Computed values

* a free-standing (001) film of 6 cation layers cut from antipolar orthorhombic (Pbca) Hf0.5Zr0.5O2, indexed on a 10.0 × 5.2 × 5.1 Å cell, Hf and Zr in alternate planes, at +3% biaxial strain, bare: one-shot HSE06 on r2SCAN+rVV10 orbitals and geometries (remark: not checked against measurements; it may have no barrier to the lower form; only metastable; the k-mesh can miss a band edge) higher of the two faces' vacuum levels minus the valence band edge energy 8.86 eV, ionization potential (IP) at the face with the lower vacuum level 8.70 eV, E_vac − E_CBM at the surface with the higher vacuum level 3.62 eV, electron affinity (EA) on the lower-vacuum-level side 3.46 eV
* substrate-free HfO2 film with a thickness of 2 cation layers, cut parallel to the (001) plane of the polar Pca21 crystal, polar axis [001], H2O-covered surfaces (2 H2O/26 Å² each): one-shot HSE06 on r2SCAN+rVV10 orbitals and geometries (remark: this method missed its lab check; it may have no barrier to the lower form; sensitive to the arrangement of H; only metastable; the k-mesh can miss a band edge) ionization energy (IE) from the bulk VBM at the face with positive polarization charge 6.24 eV, ionization energy from the bulk VBM at the negative polar surface 6.63 eV